DFT results

AlN(0001) carrying 3 F per 4 outermost Al, recoil ejection of AlF from the surface, kick along the outward surface normal applied to AlF as a unit, bridging ligands included, 3 Al-N, 1 Al-F and 1 F-Al surface bonds, Al 1.69 Å beneath the topmost atom, 1.00 nm² supercell, T = 0 K | r²SCAN | mean Al–N anchoring bond length, pre-kick: 1.92 Å | pre-recoil Al–F bond distance between the kicked species and the surface: 2.12 Å | pre-recoil F–Al bond distance between the kicked species and the surface: 1.85 Å | length of the group's internal Al-F bond before the kick: 2.12 Å | sum of Bader charges over the group's atoms prior to recoil: 1.54 e | net atomic charge from Bader analysis of the Al atom about to be kicked: 2.44 e